First-principles data

At the r2SCAN+rVV10 level, Ba₈PtO₂ in C2/m shows a density of states at the Fermi level of 0.61 per eV per atom.

According to r2SCAN+rVV10, ordered CdTe₀.₇₅Se₀.₂₅ in R3m has an average QTAIM charge of Cd of 0.66 e, an average QTAIM charge of Te of -0.60 e and an average QTAIM charge of Se of -0.82 e.